DFT results

Calculations on substitutional Mn on the Cu site in Ti2Pt2NiCuAl2 (P-4m2) (sublattice concentration 1/4) with r2SCAN+rVV10 yield a density of states within about 0.4 eV of the Fermi level of 0.521 states/eV per atom.
Calculations on Fe substituting for Co in YCoAl5 (P4/mmm) (25% Fe) with OFR2 yield a density of states within about 0.4 eV of the Fermi level of 0.325 states/eV per atom.
With PBEsol, we obtain for a neutral Pd-on-Ag antisite in Zr4PdAg (P4/mmm) (24-atom cell) a density of states within about 0.4 eV of the Fermi level of 0.672 states/eV per atom.
With r2SCAN+rVV10, we obtain for a neutral Sc antisite on the Rh site in ScRhCoIn (F-43m) (32-site supercell) a density of states within about 0.4 eV of the Fermi level of 0.463 states/eV per atom, a spin polarisation near the Fermi level of 5.62 %, a net spin moment of the cell of 2.851 μB and a largest spin moment on one atom of 1.158 μB.
With BLYP, we obtain for A15 Nb3Au a density of states within about 0.4 eV of the Fermi level of 1.258 states/eV per atom.
Calculations on La2Pt3PdSn2 (P3m1) with HSE06 yield a density of states within about 0.4 eV of the Fermi level of 0.483 states/eV per atom.
With PBEsol, we obtain for a neutral Zn vacancy defect (next to 4 Au, 4 Ca and 3 Zn) in Ca3Au4Zn7 (P-1) (28-site supercell) a density of states within about 0.4 eV of the Fermi level of 0.409 states/eV per atom.
With r2SCAN, we obtain for substitutional Hf on the Ta site (site 3 of 4) in Ta4NbN5 (Cm) (sublattice concentration 1/12) a density of states within about 0.4 eV of the Fermi level of 0.223 states/eV per atom.
With HSE06, we obtain for Rh2PdPtO4 (P2/m) a density of states within about 0.4 eV of the Fermi level of 0.085 states/eV per atom.
With vdW-DF-cx, we obtain for CrWN2 (Cm) a density of states within about 0.4 eV of the Fermi level of 0.442 states/eV per atom and a largest spin moment on one atom of 2.293 μB.
With SOGGA, we obtain for D019 Ni3In a density of states within about 0.4 eV of the Fermi level of 1.182 states/eV per atom, a spin polarisation near the Fermi level of -18.67 % and a largest spin moment on one atom of 0.170 μB.
Calculations on substitutional Ni on the Pt site in MgScPtCu (F-43m) (sublattice concentration 1/8) with r2SCAN yield a density of states within about 0.4 eV of the Fermi level of 0.546 states/eV per atom.
Calculations on Ni2CuBi4 (P21/m) with HISS yield a density of states within about 0.4 eV of the Fermi level of 0.270 states/eV per atom.
Calculations on TiV5Sb2 (P-4m2) with LDA yield a density of states within about 0.4 eV of the Fermi level of 1.175 states/eV per atom.
Calculations on a neutral Ga vacancy defect in YGaAl2 (P4/mmm) (32-site supercell) with HSE06 yield a density of states within about 0.4 eV of the Fermi level of 0.322 states/eV per atom.
Calculations on a neutral Si vacancy defect (site 5 of 9) in SnGe4Si9 (R3m) (42-site supercell) with LDA yield a density of states within about 0.4 eV of the Fermi level of 0.151 states/eV per atom.